According to optB88-vdW//r2SCAN+rVV10, the reaction Ru(tmm)(CO)3 → Ru(tmm)(CO)2* + CO (Ru(tmm)(CO)3 = tricarbonyl(trimethylenemethane)ruthenium) at a full inhibitor layer of (dimethylamino)trimethylsilane (bound by SiMe3(NMe2) + H* → SiC3H9* + C2H7N; 2.7 per nm²), less one molecule per cell, on model native oxide of Mo: a-MoO<sub>3</sub>, 4.1 OH nm⁻² (1.46 nm² supercell) (remark: not checked against measurements; a structure isn't fully relaxed; from a constrained structure, not a true saddle; one patch of a glass that a learned potential made) has an energy barrier with respect to the adsorbed state of 1.88 eV.